Simulation summary

gaseous PbOCl2⁺ (doublet, cation of: dichlorooxolead) was studied in ωB97X-D3(BJ), where its ZPE correction equals 0.105 eV.

gaseous acnac⁺ (singlet, rearranged, cation of: the neutral radical of the 4-methylamino-3-penten-2-onato ligand) was studied in ωB97X-D3(BJ), where its ZPE correction equals 4.229 eV.